Calculated properties

Compound, Symmetry, System, Theory, Remark, Result
Mg3CdTe4, P-43m, "Pb on Cd's site, an ordered alloy", r2SCAN+rVV10 with HSE06 band edges, a charge may not be stable, highest stable charge state 2 e
luzonite-type Ga₀.₇₅Al₀.₂₅As, -, "platinum interstitial defect (Ptᵢ), atomically ordered alloy", HSE, a lower state may be missing; this method missed its lab check, highest stable charge state 1 e; lowest charge state that is stable 0.00 e
ordered Ga₀.₇₅Al₀.₂₅P, P4̄3m, "gallium-site vanadium, atomically ordered alloy", HSE, this method missed its lab check, highest stable charge state 0.00 e; lowest charge state that is stable -1 e
ordered Mg₀.₁₂₅Zn₀.₈₇₅Se, F4̄3m, "magnesium-site gold (Au_Mg), atomically ordered alloy", DD-RSH-CAM, this method missed its lab check, highest stable charge state 1 e; lowest charge state that is stable -1 e